Calculated properties

We ran DFT-r2SCAN on TiMoC (space group P3m1, no. 156) and found that its density is 6.875 g cm⁻³, its ⟨dNN⟩ is 2.115 Å, its unit-cell edge length a is 3.005 Å, its lattice constant c is 4.814 Å and its average distance from the Mo site to its 3 nearest neighbors is 2.124 Å. We ran DFT-r2SCAN on TiSe (space group P-6m2, no. 187) and found that its density is 6.159 g cm⁻³, its ⟨dNN⟩ is 2.598 Å, its unit-cell edge length a is 3.418 Å, its lattice constant c is 3.380 Å and its average distance from the Se site to its 6 nearest neighbors is 2.598 Å. We ran DFT-PBEsol on half-Heusler ZrNiGe and found that its density is 7.494 g cm⁻³, its ⟨dNN⟩ is 2.521 Å, its unit-cell edge length a is 5.821 Å and its average distance from the Zr site to its 4 nearest neighbors is 2.521 Å. When InBN2 (space group P-4m2, no. 115) is calculated with DFT-PBEsol, the density is 6.435 g cm⁻³, the ⟨dNN⟩ is 1.776 Å, the unit-cell edge length a is 2.919 Å, the lattice constant c is 4.654 Å and the average distance from the In site to its 4 nearest neighbors is 2.113 Å. We ran DFT-PBEsol on B2 RuAl (+1.6% biaxial strain in the (001) plane) and found that its density is 7.933 g cm⁻³, its ⟨dNN⟩ is 2.592 Å, its minimum first-shell coordination distance d_min of Al is 2.592 Å, its maximum distance from Al to its first-shell neighbors is 2.592 Å and its relative change in the (001) interplanar spacing is -1.513 %. Experiment gives unstrained RuAl (CsCl type (B2), Pm-3m) a density of 7.87 g/cm³ (theoretical density). We ran DFT-PBEsol on C15 YIr2 (space group Fd-3m) and found that its density is 14.94 g cm⁻³, its ⟨dNN⟩ is 2.802 Å, its unit-cell edge length a is 7.494 Å and its average distance from the Ir site to its 6 nearest neighbors is 2.649 Å. When it is measured, a = 7.526 Å (MgCu2 type (C15)). When MoTaW2 (space group P4mm, no. 99) is calculated with DFT-PBEsol, the density is 16.73 g cm⁻³, the ⟨dNN⟩ is 2.739 Å, the unit-cell edge length a is 3.171 Å, the lattice constant c is 6.364 Å and the average distance from the Mo site to its 14 nearest neighbors is 2.929 Å. We ran DFT-PBEsol on Pd2GeSi (space group Pmm2) and found that its density is 8.877 g cm⁻³, its ⟨dNN⟩ is 2.503 Å, its unit-cell edge length a is 3.374 Å, its cell length b is 3.428 Å, its lattice constant c is 5.071 Å and its average distance from the Pd site to its 10 nearest neighbors is 2.699 Å. When GaAs (-1.5% uniaxial strain along [110]) is calculated with DFT-PBEsol, the density is 5.335 g cm⁻³, the ⟨dNN⟩ is 2.440 Å, the minimum first-shell coordination distance d_min of As is 2.440 Å, the maximum distance from As to its first-shell neighbors is 2.451 Å and the average transverse strain is 0.310 %. Experiment gives unstrained GaAs (F-43m) a density of 5.3169 g/cm³ (single crystal, 298 K). We ran DFT-PBEsol on Mg3S2 (space group R32, no. 155) and found that its density is 2.204 g cm⁻³, its ⟨dNN⟩ is 2.546 Å, its unit-cell edge length a is 6.088 Å, its lattice constant c is 9.653 Å and its average distance from the Mg site to its 8 nearest neighbors is 2.971 Å. When B2 MgAg is calculated with DFT-PBEsol, the density is 6.210 g cm⁻³, the ⟨dNN⟩ is 2.842 Å, the unit-cell edge length a is 3.282 Å and the average distance from the Ag site to its 8 nearest neighbors is 2.842 Å. As measured, it has a density of 6.05 g/cm³ (beta', single crystal, 250 K) and a = 3.32 Å (B2). We ran DFT-PBEsol on WV2 (space group Fd-3m, no. 227) and found that its density is 11.45 g cm⁻³, its ⟨dNN⟩ is 2.588 Å, its unit-cell edge length a is 6.922 Å and its average distance from the W site to its 16 nearest neighbors is 2.901 Å. When AgCuSb2 (space group P-3m1, no. 164) is calculated with DFT-PBEsol, the density is 8.228 g cm⁻³, the ⟨dNN⟩ is 2.697 Å, the unit-cell edge length a is 4.253 Å, the lattice constant c is 5.347 Å and the average distance from the Sb site to its 6 nearest neighbors is 2.799 Å. We ran DFT-PBEsol on wurtzite ZnS and found that its density is 4.220 g cm⁻³, its ⟨dNN⟩ is 2.317 Å, its unit-cell edge length a is 3.779 Å, its lattice constant c is 6.202 Å and its d_min(Zn–any atom) is 2.317 Å. Measurements on ZnS (P63mc) find a density of 4.09 g/cm³ (wurtzite 2H, X-ray density) and a = 3.811, c = 6.234 Å (wurtzite, from (10-10) surface unit mesh, LEED intensity analysis). When Ta2TiB6 (space group R-3m, no. 166) is calculated with DFT-PBEsol, the density is 9.936 g cm⁻³, the ⟨dNN⟩ is 1.970 Å, the unit-cell edge length a is 5.315 Å, the lattice constant c is 9.727 Å, the average bond length from Ti to its 12 closest atoms is 2.398 Å and the average bond length from Ta to its 12 closest atoms is 2.403 Å. When D022 TaAl3 is calculated with DFT-PBEsol, the density is 6.979 g cm⁻³, the ⟨dNN⟩ is 2.708 Å, the unit-cell edge length a is 3.829 Å, the lattice constant c is 8.499 Å and the average distance from the Ta site to its 12 nearest neighbors is 2.809 Å. As measured, TaAl3 (I4/mmm) has a density of 7.02 g/cm³ (given as specific gravity) and a = 3.84, c = 8.56 Å (DO22). When zinc blende CdSe (space group F-43m, no. 216) is calculated with DFT-PBEsol, the density is 5.626 g cm⁻³, the ⟨dNN⟩ is 2.637 Å, the unit-cell edge length a is 6.091 Å and the average distance from the Cd site to its 4 nearest neighbors is 2.637 Å. Measurements on it find a density of 5.66 g/cm³ (zinc blende) and a = 6.05 Å (cubic, 300 K). When OsS2 (space group Pnnm, no. 58) is calculated with DFT-PBEsol, the density is 9.250 g cm⁻³, the ⟨dNN⟩ is 2.317 Å, the unit-cell edge length a is 4.506 Å, the cell length b is 5.617 Å, the lattice constant c is 3.608 Å and the average distance from the Os site to its 6 nearest neighbors is 2.332 Å. As measured, OsS2 (cubic, Pa-3) has a density of 9.47 g/cm³. We ran DFT-PBEsol on RbLaS2 (space group R-3m) and found that its density is 4.029 g cm⁻³, its ⟨dNN⟩ is 3.001 Å, its unit-cell edge length a is 4.266 Å, its lattice constant c is 22.63 Å and its average distance from the Rb site to its 6 nearest neighbors is 3.350 Å. In the lab, it shows a = 4.292, c = 22.89 Å (α-NaFeO2 type, X-ray diffraction). When ordered CaTe0.5S0.5 (space group P4/mmm, no. 123) is calculated with DFT-PBEsol, the density is 3.672 g cm⁻³, the ⟨dNN⟩ is 3.003 Å, the average bond length from S to its 6 closest atoms is 3.004 Å and the average bond length from Te to its 6 closest atoms is 3.004 Å. When zinc blende Sn0.5Ge0.5 (+1.5% biaxial strain in the (001) plane) is calculated with DFT-r2SCAN, the density is 5.433 g cm⁻³, the ⟨dNN⟩ is 2.669 Å, the minimum first-shell coordination distance d_min of Sn is 2.669 Å, the maximum distance from Sn to its first-shell neighbors is 2.669 Å and the relative change in the (001) interplanar spacing is -1.301 %. We ran DFT-PBEsol on CuAl3 (space group I4/mmm, no. 139) and found that its density is 4.074 g cm⁻³, its ⟨dNN⟩ is 2.746 Å, its unit-cell edge length a is 3.884 Å, its lattice constant c is 7.809 Å and its average distance from the Cu site to its 12 nearest neighbors is 2.751 Å. We ran DFT-PBEsol on MoCo2Ag (space group P4/mmm) and found that its density is 10.47 g cm⁻³, its ⟨dNN⟩ is 2.572 Å, its unit-cell edge length a is 3.902 Å, its lattice constant c is 3.352 Å and its average distance from the Mo site to its 12 nearest neighbors is 2.634 Å. We ran DFT-PBEsol on SiC (space group P63/mmc) and found that its density is 3.993 g cm⁻³, its ⟨dNN⟩ is 2.028 Å, its unit-cell edge length a is 2.852 Å, its lattice constant c is 4.735 Å and its d_min(Si–any atom) is 2.028 Å. Measurements on SiC (alpha, wurtzite, P63mc) find a density of 3.21 g/cm³ (300 K).